NiAs-type TiSe [P63/mmc], +1% biaxial strain in the (11-20) plane / rVV10 / computed band gap 0.0 eV
Ga$_2$ZnMgBa [I-4m2], [110] axis strained uniaxially by -1% / DFT-HSE06 / computed band gap 0.0 eV
V3Pd4 [P6/mmm] / vdW-DF-cx / computed band gap 0.0 eV
V$_2$HfBaO$_8$ [P-3m1], +2% biaxial strain in (10-10), no Poisson relaxation / BEEF-vdW / computed band gap 3.0 eV
BiAg$_3$ [Pmmn], lattice parameters set to Ag$_3$Sb values / DFT-HSE06 / computed band gap 0.0 eV
AlIn$_2$P$_3$ [P-3m1], -3% biaxial strain in (0001), no Poisson relaxation / DFT-HSE06 / computed band gap 0.0 eV
HfSSe [P2$_1$/m] / evGW0@r2SCAN / computed band gap 1.8 eV
Sc2CF2 [R-3m], +2.25% biaxial strain in the (0001) plane, other dimensions held / mBJ / computed band gap 2.2 eV
Zn$_2$HgS$_3$ [Imm2] / DFT-HSE06 / computed band gap 2.1 eV
geikielite (magnesium titanate) [R-3], (11-20) plane strained biaxially by +2% / PBEsol+DMFT / computed band gap 4.7 eV; vs observed: unstrained MgTiO3 (geikielite, R-3): band gap 3.7 eV
GeTiO4 [Cc] / DFT-r2SCAN / computed band gap 4.7 eV
WSeTe [C2/m] / vdW-DF-cx / computed band gap 0.0 eV